Simulation summary

Mo₃W₂Nb₂ (space group C2/m, monoclinic) | r2SCAN | elastic constant (C46) -0.9 GPa
NbRh4In3 (space group I4/mmm) | r2SCAN | elastic constant (C11) 258 GPa | elastic constant (C12) 136 GPa | elastic constant (C13) 152 GPa | elastic constant (C33) 250 GPa | elastic constant (C44) 85.3 GPa | elastic constant (C66) 99.1 GPa